Calculated properties

A surface Mo atom (bonded to 10 Mo, and to O and C of the adsorbate; level with the adsorbate-free surface's top heavy atom; one of 3 alike) beside intact adsorbed tricarbonyl(2,3-dimethylbutadiene)ruthenium on bare Mo(110) (coverage 0.89 per nm²) was studied in r2SCAN on r2SCAN+rVV10 geometries (remark: at best metastable, as a reacted form is lower), where its Bader charge of Mo (ground state) equals 0.30 e, its Bader charge of Mo (with the core hole, counting its charge) equals -0.15 e and its range of the initial-state Mo 3d5/2 shifts over the like atoms (highest less lowest) equals 0.08 eV.